Compound  Space group  System  Method  Remark  Result
LuOsB$_2$  Pnma  structure optimized with r2SCAN, axes chosen so that c > a > b  r2SCAN + spin-orbit coupling  -  ballistic conductance per area (across the (001) plane) 0.164 ×10¹⁵ S/m²; ballistic conductance per area (across the (100) plane) 0.164 ×10¹⁵ S/m²; ballistic conductance per area (across the (010) plane) 0.165 ×10¹⁵ S/m²; ballistic conductance per area (across the (110) plane) 0.173 ×10¹⁵ S/m²; ballistic conductance per area (across the (101) plane) 0.165 ×10¹⁵ S/m²; ballistic conductance per area (across the (011) plane) 0.166 ×10¹⁵ S/m²
ScRhSi  Pnma  structure optimized with r2SCAN, axes chosen so that c > a > b  LAK  -  ballistic conductance per area (across the (001) plane) 0.254 ×10¹⁵ S/m²; ballistic conductance per area (across the (100) plane) 0.223 ×10¹⁵ S/m²; ballistic conductance per area (across the (010) plane) 0.345 ×10¹⁵ S/m²; ballistic conductance per area (across the (110) plane) 0.319 ×10¹⁵ S/m²; ballistic conductance per area (across the (101) plane) 0.265 ×10¹⁵ S/m²; ballistic conductance per area (across the (011) plane) 0.338 ×10¹⁵ S/m²
fcc Ca  Fm-3m  r2SCAN structure  r2SCAN meta-GGA  -  ballistic conductance per area (across the (001) plane) 0.617 ×10¹⁵ S/m²; ballistic conductance per area (across the (110) plane) 0.581 ×10¹⁵ S/m²; ballistic conductance per area (across the (111) plane) 0.576 ×10¹⁵ S/m²
CoSb$_2$  Pnnm  r2SCAN cell and atomic positions, with b > a > c  HSE06 hybrid DFT  -  ballistic conductance per area (across the (001) plane) 0.455 ×10¹⁵ S/m²; ballistic conductance per area (across the (100) plane) 0.218 ×10¹⁵ S/m²; ballistic conductance per area (across the (010) plane) 0.190 ×10¹⁵ S/m²; ballistic conductance per area (across the (110) plane) 0.208 ×10¹⁵ S/m²; ballistic conductance per area (across the (101) plane) 0.416 ×10¹⁵ S/m²; ballistic conductance per area (across the (011) plane) 0.415 ×10¹⁵ S/m²
Ni$_5$Al$_3$  Cmmm  cell chosen so that a < b  HSE06 hybrid DFT  not checked against measurements; this method has a lower state, which isn't used  ballistic conductance per area (across the (001) plane) 0.597 ×10¹⁵ S/m²; ballistic conductance per area (across the (100) plane) 0.682 ×10¹⁵ S/m²; ballistic conductance per area (across the (010) plane) 0.445 ×10¹⁵ S/m²; ballistic conductance per area (across the (110) plane) 0.592 ×10¹⁵ S/m²; ballistic conductance per area (across the (101) plane) 0.607 ×10¹⁵ S/m²; ballistic conductance per area (across the (011) plane) 0.582 ×10¹⁵ S/m²
LiPt2  Fd-3m  r2SCAN structure  HSE06 hybrid DFT  -  ballistic conductance per area (across the (001) plane) 0.597 ×10¹⁵ S/m²; ballistic conductance per area (across the (110) plane) 0.598 ×10¹⁵ S/m²; ballistic conductance per area (across the (111) plane) 0.551 ×10¹⁵ S/m²
Lu$_3$Ir$_2$Ge$_3$  Cmcm  structure optimized with r2SCAN, axes chosen so that c > b > a  DFT (PBEsol)  -  ballistic conductance per area (across the (001) plane) 0.263 ×10¹⁵ S/m²; ballistic conductance per area (across the (100) plane) 0.380 ×10¹⁵ S/m²; ballistic conductance per area (across the (010) plane) 0.260 ×10¹⁵ S/m²; ballistic conductance per area (across the (110) plane) 0.370 ×10¹⁵ S/m²; ballistic conductance per area (across the (101) plane) 0.376 ×10¹⁵ S/m²; ballistic conductance per area (across the (011) plane) 0.257 ×10¹⁵ S/m²
LiPt$_7$  Fm-3m  r2SCAN lattice parameters and atomic positions  r2SCAN + spin-orbit coupling  -  ballistic conductance per area (across the (001) plane) 1.18 ×10¹⁵ S/m²; ballistic conductance per area (across the (110) plane) 1.20 ×10¹⁵ S/m²; ballistic conductance per area (across the (111) plane) 1.15 ×10¹⁵ S/m²
Sr4Bi3  I-43d  r2SCAN structure  r2SCAN meta-GGA  without dispersion, so weakly bound layers or chains may lie too far apart  ballistic conductance per area (across the (001) plane) 0.185 ×10¹⁵ S/m²; ballistic conductance per area (across the (110) plane) 0.179 ×10¹⁵ S/m²; ballistic conductance per area (across the (111) plane) 0.179 ×10¹⁵ S/m²
YNiSi$_3$  Cmmm  r2SCAN-relaxed structure, a < c < b  r2SCAN meta-GGA  -  ballistic conductance per area (across the (111) plane) 0.420 ×10¹⁵ S/m²
Pd5In3  Pbam  r2SCAN structure, axes c < a < b  LAK  -  ballistic conductance per area (across the (001) plane) 0.512 ×10¹⁵ S/m²; ballistic conductance per area (across the (100) plane) 0.477 ×10¹⁵ S/m²; ballistic conductance per area (across the (010) plane) 0.484 ×10¹⁵ S/m²; ballistic conductance per area (across the (110) plane) 0.461 ×10¹⁵ S/m²; ballistic conductance per area (across the (101) plane) 0.498 ×10¹⁵ S/m²; ballistic conductance per area (across the (011) plane) 0.515 ×10¹⁵ S/m²
MgZn2-type LuRe$_2$  -  r2SCAN lattice parameters and atomic positions  LAK  -  ballistic conductance per area (across the (0001) plane) 0.614 ×10¹⁵ S/m²; ballistic conductance per area (across the (10-10) plane) 0.487 ×10¹⁵ S/m²; ballistic conductance per area (across the (11-20) plane) 0.499 ×10¹⁵ S/m²; ballistic conductance per area (across the (10-11) plane) 0.554 ×10¹⁵ S/m²
La$_3$Sn$_7$  Cmmm  r2SCAN-relaxed structure, a < c < b  DFT (PBEsol)  -  ballistic conductance per area (across the (001) plane) 0.314 ×10¹⁵ S/m²; ballistic conductance per area (across the (100) plane) 0.358 ×10¹⁵ S/m²; ballistic conductance per area (across the (010) plane) 0.251 ×10¹⁵ S/m²; ballistic conductance per area (across the (110) plane) 0.357 ×10¹⁵ S/m²; ballistic conductance per area (across the (101) plane) 0.331 ×10¹⁵ S/m²; ballistic conductance per area (across the (011) plane) 0.315 ×10¹⁵ S/m²
LiCa$_2$Si$_3$  Pnnm  r2SCAN cell and atomic positions, with b > a > c  HSE06 hybrid DFT  -  ballistic conductance per area (across the (001) plane) 0.299 ×10¹⁵ S/m²; ballistic conductance per area (across the (100) plane) 0.131 ×10¹⁵ S/m²; ballistic conductance per area (across the (010) plane) 0.0384 ×10¹⁵ S/m²; ballistic conductance per area (across the (110) plane) 0.0985 ×10¹⁵ S/m²; ballistic conductance per area (across the (101) plane) 0.281 ×10¹⁵ S/m²; ballistic conductance per area (across the (011) plane) 0.279 ×10¹⁵ S/m²
Mg$_4$Rh$_7$P$_6$  Im-3m  r2SCAN lattice parameters and atomic positions  r2SCAN + spin-orbit coupling  -  ballistic conductance per area (across the (001) plane) 0.229 ×10¹⁵ S/m²; ballistic conductance per area (across the (110) plane) 0.245 ×10¹⁵ S/m²; ballistic conductance per area (across the (111) plane) 0.256 ×10¹⁵ S/m²
Au$_2$Be  I4/mmm  r2SCAN lattice parameters and atomic positions  LAK  -  ballistic conductance per area (across the (001) plane) 0.834 ×10¹⁵ S/m²; ballistic conductance per area (across the (100) plane) 0.871 ×10¹⁵ S/m²; ballistic conductance per area (across the (110) plane) 0.836 ×10¹⁵ S/m²; ballistic conductance per area (across the (101) plane) 0.861 ×10¹⁵ S/m²; ballistic conductance per area (across the (111) plane) 0.853 ×10¹⁵ S/m²
L10 PtZn  P4/mmm  r2SCAN lattice parameters and atomic positions  HSE06 hybrid DFT  -  ballistic conductance per area (across the (001) plane) 0.863 ×10¹⁵ S/m²; ballistic conductance per area (across the (100) plane) 0.644 ×10¹⁵ S/m²; ballistic conductance per area (across the (110) plane) 0.586 ×10¹⁵ S/m²; ballistic conductance per area (across the (101) plane) 0.712 ×10¹⁵ S/m²; ballistic conductance per area (across the (111) plane) 0.665 ×10¹⁵ S/m²
Ti$_6$Si$_2$B  P-62m  r2SCAN lattice parameters and atomic positions  LAK  -  ballistic conductance per area (across the (0001) plane) 0.722 ×10¹⁵ S/m²; ballistic conductance per area (across the (10-10) plane) 0.239 ×10¹⁵ S/m²; ballistic conductance per area (across the (11-20) plane) 0.249 ×10¹⁵ S/m²; ballistic conductance per area (across the (10-11) plane) 0.633 ×10¹⁵ S/m²
C54-TiSi$_2$  -  structure optimized with r2SCAN, axes chosen so that c > b > a  r2SCAN meta-GGA  -  ballistic conductance per area (across the (111) plane) 0.640 ×10¹⁵ S/m²
RuSn$_2$  I4/mcm  r2SCAN lattice parameters and atomic positions  r2SCAN meta-GGA  -  ballistic conductance per area (across the (001) plane) 0.603 ×10¹⁵ S/m²; ballistic conductance per area (across the (100) plane) 0.742 ×10¹⁵ S/m²; ballistic conductance per area (across the (110) plane) 0.692 ×10¹⁵ S/m²; ballistic conductance per area (across the (101) plane) 0.670 ×10¹⁵ S/m²; ballistic conductance per area (across the (111) plane) 0.668 ×10¹⁵ S/m²
ZrPt  Cmcm  r2SCAN structure, axes a < c < b  LAK  the lattice has imaginary phonons at 295 K in one or more functionals  ballistic conductance per area (across the (111) plane) 0.463 ×10¹⁵ S/m²
Li3In2  R-3m  r2SCAN structure  r2SCAN + spin-orbit coupling  -  ballistic conductance per area (across the (0001) plane) 0.367 ×10¹⁵ S/m²; ballistic conductance per area (across the (10-10) plane) 0.456 ×10¹⁵ S/m²; ballistic conductance per area (across the (11-20) plane) 0.457 ×10¹⁵ S/m²; ballistic conductance per area (across the (10-11) plane) 0.437 ×10¹⁵ S/m²
LuNi$_2$ Laves phase  -  r2SCAN lattice parameters and atomic positions  DFT (PBEsol)  -  ballistic conductance per area (across the (001) plane) 0.458 ×10¹⁵ S/m²; ballistic conductance per area (across the (110) plane) 0.479 ×10¹⁵ S/m²; ballistic conductance per area (across the (111) plane) 0.490 ×10¹⁵ S/m²
ZrCu$_2$P$_2$  P-3m1  r2SCAN lattice parameters and atomic positions  LAK  -  ballistic conductance per area (across the (0001) plane) 0.198 ×10¹⁵ S/m²; ballistic conductance per area (across the (10-10) plane) 0.145 ×10¹⁵ S/m²; ballistic conductance per area (across the (11-20) plane) 0.142 ×10¹⁵ S/m²; ballistic conductance per area (across the (10-11) plane) 0.157 ×10¹⁵ S/m²
PdSn  Pnma  structure optimized with r2SCAN, axes chosen so that c > a > b  LAK  -  ballistic conductance per area (across the (111) plane) 0.472 ×10¹⁵ S/m²
L21 Ni$_2$VAl  -  -  DFT (PBEsol)  not checked against measurements; the lattice has imaginary phonons at 295 K in one or more functionals  ballistic conductance per area (across the (001) plane) 0.707 ×10¹⁵ S/m²; ballistic conductance per area (across the (110) plane) 0.735 ×10¹⁵ S/m²; ballistic conductance per area (across the (111) plane) 0.756 ×10¹⁵ S/m²; ballistic conductance per area (mean over all planes) 0.736 ×10¹⁵ S/m²
tetragonal YC$_2$  -  -  HSE06 hybrid DFT  not checked against measurements  ballistic conductance per area (across the (001) plane) 0.819 ×10¹⁵ S/m²; ballistic conductance per area (across the (100) plane) 0.649 ×10¹⁵ S/m²; ballistic conductance per area (across the (110) plane) 0.601 ×10¹⁵ S/m²; ballistic conductance per area (across the (101) plane) 0.702 ×10¹⁵ S/m²; ballistic conductance per area (across the (111) plane) 0.642 ×10¹⁵ S/m²; ballistic conductance per area (mean over all planes) 0.698 ×10¹⁵ S/m²
VCoB$_3$  Cmcm  r2SCAN cell and atomic positions, with b > a > c  LAK  -  ballistic conductance per area (across the (111) plane) 0.616 ×10¹⁵ S/m²
NiAs-type RhTe  -  -  TASK  not checked against measurements  ballistic conductance per area (across the (0001) plane) 0.900 ×10¹⁵ S/m²; ballistic conductance per area (across the (10-10) plane) 0.652 ×10¹⁵ S/m²; ballistic conductance per area (across the (11-20) plane) 0.667 ×10¹⁵ S/m²; ballistic conductance per area (across the (10-11) plane) 0.705 ×10¹⁵ S/m²; ballistic conductance per area (mean over all planes) 0.723 ×10¹⁵ S/m²
Ru2Al3  I4/mmm  r2SCAN structure  DFT (PBEsol)  -  ballistic conductance per area (across the (001) plane) 0.288 ×10¹⁵ S/m²; ballistic conductance per area (across the (100) plane) 0.492 ×10¹⁵ S/m²; ballistic conductance per area (across the (110) plane) 0.518 ×10¹⁵ S/m²; ballistic conductance per area (across the (101) plane) 0.485 ×10¹⁵ S/m²; ballistic conductance per area (across the (111) plane) 0.515 ×10¹⁵ S/m²
Cr3Si-type Nb$_3$Al  -  -  RPBE  not checked against measurements; the lattice has imaginary phonons at 295 K in one or more functionals  ballistic conductance per area (across the (001) plane) 0.948 ×10¹⁵ S/m²; ballistic conductance per area (across the (110) plane) 0.998 ×10¹⁵ S/m²; ballistic conductance per area (across the (111) plane) 1.01 ×10¹⁵ S/m²; ballistic conductance per area (mean over all planes) 0.991 ×10¹⁵ S/m²
rock-salt LuS  Fm-3m  -  TASK  not checked against measurements  ballistic conductance per area (across the (001) plane) 0.743 ×10¹⁵ S/m²; ballistic conductance per area (across the (110) plane) 0.810 ×10¹⁵ S/m²; ballistic conductance per area (across the (111) plane) 0.836 ×10¹⁵ S/m²; ballistic conductance per area (mean over all planes) 0.799 ×10¹⁵ S/m²